Simulation summary

When the ligand transfer F* + GaCl3 → Cl* + GaFCl2, which hands Cl to a top In atom (originally bonded to 6 F) on InF₃ surface with (01-12) orientation (lateral cell area of 1.17 nm²) is calculated with r2SCAN+rVV10, the chlorine-indium distance in the transition-state geometry, for the bond that forms is 2.38 Å, the gallium-fluorine distance in the transition-state geometry, for the bond that forms is 1.83 Å, the interatomic Ga-Cl distance in the activated complex (bond cleaved by the reaction) is 2.89 Å, the F-In distance at the transition state, a bond that the reaction breaks, shorter of two is 2.14 Å, the F-In interatomic distance at the saddle point, longer of two bonds the reaction breaks is 3.94 Å and the minimum possible magnitude of the TS imaginary frequency is 62 cm-1.